Calculated properties

r2SCAN+rVV10 gives cubic InTa4Te8 (F-43m, #216) a mass density of 8.65 g/cm3. r²SCAN predicts that tetragonal Y2Pt4ZnGe3 (P-4m2, #115) (remark: elastically unstable) has a mass density of 11.3 g/cm3. r2SCAN+rVV10 gives orthorhombic BN (boron nitride) (Fmm2, #42) (remark: elastically unstable) a mass density of 2.31 g/cm3. Experiment gives BN (hexagonal B12) a density of 2.25 g/cm³ (X-ray density). r²SCAN predicts that tetragonal PdPt2Al2 (P4/mbm, #127) (remark: elastically unstable) has a mass density of 12.2 g/cm3. r2SCAN+rVV10 predicts that tetragonal Fr2RbTaPo4 (I-42m, #121) has a mass density of 6.58 g/cm3 and a formation enthalpy with spin-orbit coupling of -0.616 eV atom⁻¹. r²SCAN predicts that tetragonal La2Zn4In3Al (P-4m2, #115) has a mass density of 6.84 g/cm3. r²SCAN gives La2AuP2O (C2/m) a mass density of 7.22 g/cm3. r²SCAN predicts that tetragonal La2Cu4GaSn3 (P-4m2, #115) has a mass density of 7.71 g/cm3.